Computed values

| Formula | Symmetry | System | Method | Total energy per atom referenced to zero strain [meV atom⁻¹] | Stress along the uniaxial loading direction (positive for tension) [GPa] |
|---|---|---|---|---|---|
| ordered Sn0.25Si0.75 | P3m1 | uniaxially strained by -1% along [0001] | PBEsol | 1.201 | -1.627 |